Formula, System, Theory, Remark, Transition-state energy relative to the neutral passivated site and a hole at the Si valence-band maximum [eV]
Si dangling bond (two Si and one O back bonds) near the interface of HfO₂ on Si(001) with a SiO₂ interlayer, "0.6 Å into the Si from interface 1, the upper (001) face of Si against SiO2, total charge +1, reaction: Si-H → bare Si + H in a nearby bond", r2SCAN, one path at one site in one model; the same calculation in HSE06 missed its lab check, 2.55